Simulation summary

Calculations on the (001) facet of FeB (iron monoboride) [No. 62] (7.9 Å slab) with DFT-r2SCAN (remark: doubtful) yield a work function φ of 4.6 eV. In the lab, FeB (Pnma) shows a work function of 3.6 eV.